At the DD-RSH-CAM level, CdI6Pb2 [P-31m, no. 162] shows a calculated minimum vertical band gap of 3.784 eV.